Simulation summary

Within G0W0@ωB97X-D3(BJ)//ωB97X-D3(BJ), gaseous Se(NH2)(OiPr) (name: amido(isopropoxo)selenium) (remark: not checked against measurements) is found to have a negative of the energy of occupied level 15 relative to vacuum, counted from the highest, degenerate levels grouped of 21.5 eV, a negative of the energy of occupied level 16 relative to vacuum, counted from the highest, degenerate levels grouped of 22.6 eV, a negative of the energy of occupied level 17 relative to vacuum, counted from the highest, degenerate levels grouped of 24.7 eV, a negative of the energy of occupied level 18 relative to vacuum, counted from the highest, degenerate levels grouped of 27.6 eV and a negative of the energy of occupied level 19 relative to vacuum, counted from the highest, degenerate levels grouped of 30.9 eV.